Computed values

* Pd$_{7}$Co [No. 225]: EAM (force field) bulk modulus 202 GPa
* InS [R3m], -1.2% biaxial strain in the (0001) plane: HSEsol theoretical band gap 1.81 eV; vs measured: unstrained InS (β, orthorhombic, Pnnm): band gap = 2.07 eV (indirect)
* rock-salt CdS, under biaxial strain of +2% in the (111) plane: SCAN0 theoretical smallest direct gap 3.382 eV; vs measured: unstrained CdS (P63mc): band gap = 2.4 eV (295 K)
* AgNiPt$_{8}$ [No. 10]: PBEsol formation energy 0.02 eV per atom